DFT results

Sc2Au17 (R-3m, no. 166) by DFT-r2SCAN -> scandium 3d density of states at the Fermi energy per eV per scandium atom 1.25, gold 5d density of states at the Fermi energy per eV per gold atom 0.094
K2CoI3Br (P21/m, no. 11) by r²SCAN+U+rVV10 -> mean atomic volume 38.2 Å^3/atom